Calculated properties

With DFT-r2SCAN, we obtain for La2P2Pd5 (No. 123) a reflectivity at 450 nm of 48 %, a reflectivity at 550 nm of 54 %, a reflectivity at 633 nm of 53 % and a reflectivity at 650 nm of 52 %.